Calculations on cubic GaB3P4 (P-43m, cubic) (P-42m order) with PET-OMat-S (machine-learned potential) yield an energy relative to the P-43m order of 0.000 meV/atom. Calculations on orthorhombic InAl3P4 (Amm2, orthorhombic) (Imm2 order) with MACE-MPA-0 (machine-learned potential) yield an energy relative to the P-43m order of 10.83 meV/atom. Calculations on orthorhombic HgZn3Te4 (Amm2, orthorhombic) (Ima2 order) with PBE+D4 (remark: doubtful: it includes the strain energy of another functional's geometry) yield an energy relative to the P-43m order of 4.565 meV/atom.